Task: estimate the r2SCAN meta-GGA result for an O atom (bonded to 1 In and 2 Ga; 3.50 Å from the defect) at interstitial H (charge -1; as a hydroxyl; nearest metals Zn at 2.5 Å, Zn at 2.5 Å, Zn at 2.5 Å, Ga at 3.2 Å and Ga at 3.2 Å) in amorphous oxide with a metal composition of In:Ga:Zn = 1:2:1 (remark: such values missed their lab check; a learned potential made the glass; metals trap two of the electrons, and in HSE06 such forms are almost never as stable as charge +1; includes a lasting rearrangement of the glass).
Answer: C_Q (e²qQ/h) of ¹⁷O 6.45 MHz and η (EFG) 0.38

Q: What does r2SCAN+rVV10 give for one He atom on free-standing graphene with a divacancy whose 4 rim atoms are replaced by N (in its physisorption well)?
A: The distance along the surface normal from the sheet mid-plane is 2.61 angstrom, the in-plane distance from the defect centre is 0.54 angstrom, the net Bader charge of helium is -0.01 e, the distance from the guest He to the nearest N atom in the sheet is 3.22 angstrom, the distance from the guest He to the nearest C atom in the sheet is 3.44 angstrom and the largest sheet-atom displacement is 0.03 angstrom.

Task: estimate the DD-r2SCAN result for a Pt interstitial in quartz (SiO2) [P3221] (charge-state-specific ground-state geometry) (remark: not checked against measurements).
Answer: trap level E_t − E_v (0/1+) 5.63 eV, dε(+1/0)/dP, referenced to the VBM 41 meV/GPa and d[E_C − ε(+1/0)]/dP 88 meV/GPa

Q: What does r2SCAN meta-GGA give for an O atom (bonded to 2 In and 1 Ga; 3.94 Å from the defect) at an O vacancy (charge 0; the missing O was bonded to 1 In and 3 Zn; nearest metals Zn at 1.8 Å, In at 1.9 Å, Zn at 2.3 Å and Zn at 2.7 Å) in reduced-density amorphous InGaZnO4 (ρ = 5.24 g cm⁻³) (remark: not checked against measurements; a learned potential made the glass; with the core hole its sign may differ)?
A: The O 1s XPS binding energy shift (initial-state approximation) referenced to the mean of all O sites in the defect-free film is -0.03 eV and the initial-state O 1s core-level binding energy shift relative to the same atom in the defect-free structure is -0.04 eV.

Task: estimate the r2SCAN+rVV10 result for HCOOH adsorbate on θ-TaN(0001) with 100% NH occupancy of the next N layer sites (intact molecule, surface coverage 1.12 nm^-2) (remark: an idealized termination).
Answer: adsorbate net charge from Bader analysis -0.05 e and Δφ upon adsorption 0.24 eV

Q: What does HSE06-D3(BJ)//r2SCAN+rVV10 give for the etch step (*N)2(*NH)SiF + HF(g) + H2O(g) → (*N)2SiF2···*NH2 + H2O(g) (HF adding across the Si-N back bond (to *NH), with H2O as the proton's relay; biaxially strained by +4%) on (0001)-oriented β-Si3N4 covered by NH2 and NH species at respective areal densities of 6.0 and 6.0 per nm² (1.62 nm² slab model) (remark: not checked against measurements)?
A: The coadsorption energy E_coads of both reactant molecules (negative = bound) is -1.17 eV, the energy of the separated products relative to the separated reactants is 0.09 eV, the ΔE (separated reactants → adsorbed products) is -0.48 eV and the desorption energy E_des of the volatile product is 0.57 eV.

Task: estimate the DD-r2SCAN result for the O self-interstitial next to a Ge substitutional on Zr in baddeleyite (ZrO2) (charge-state-specific ground-state geometry) (remark: not checked against measurements).
Answer: lowest principal elastic dipole moment at charge 0 (positive sign: defect expands the lattice) -0.2 eV, middle principal value of the elastic dipole tensor P_ij at q = 0 (positive = expands the crystal) 13.5 eV and largest principal value of the elastic dipole tensor in charge state 0 (positive for lattice expansion) 15.4 eV

Q: What does RPBE ΔSCF on r2SCAN+rVV10 geometries give for a Cl atom (in Cl3Hf; bonded to Hf, and to Ru of the surface; one of 2 alike) of the adsorbed product of the step HfCl4 → HfCl3* + Cl* on Ru(0001), with a quarter layer of O in hcp hollows (2×2) (coverage 0.99 per nm²) (remark: its lab check passed, but had no case like this; the product may have lower forms)?
A: The E_B(Cl 2p3/2) (E_F = 0, calibrated to one experimental line) is 198.55 eV.

Task: estimate the r2SCAN meta-GGA result for a free-standing [100] nanowire (d = 0.46 nm) of WSi2 [I4/mmm] (4 atoms per unit cell, composition W2Si2) (remark: the relaxation wasn't fully converged; magnetic here, unlike the bulk, perhaps spuriously; functionals differ widely on its moments).
Answer: g(E_F), electronic density of states per atom at the Fermi level 0.217 states/(eV atom)

Task: estimate the rev-vdW-DF2 result for chd adsorbed on Ru/Si-terminated CsCl-type RuSi(110) (chd: 1,3-cyclohexadiene).
Answer: shortest adsorbate-to-substrate C–Ru bond distance 2.30 angstrom and longest carbon-carbon bond length in the adsorbate 1.55 angstrom

Q: What does ωB97M-V//ωB97X-D3(BJ) give for the gas-phase ion-pair formation e⁻ + BMe2(SMe) → BMe(SMe)⁺ + CH3⁻ + e⁻ (remark: not checked against measurements)?
A: The thermodynamic threshold energy at 0 K is 10.57 eV.

Q: What does scalar-relativistic r2SCAN give for a free pair of neutral rubidium and rhenium atoms (lowest electronic state found, positive when Re carries the partial positive charge)?
A: The dipole moment at R = 0.35 Å is -2.25 D, the dipole moment at R = 0.4 Å is -0.96 D, the dipole moment at R = 0.45 Å is 0.13 D, the dipole moment at R = 0.5 Å is -2.48 D, the dipole moment at R = 0.6 Å is -2.19 D and the dipole moment at R = 0.7 Å is -1.76 D.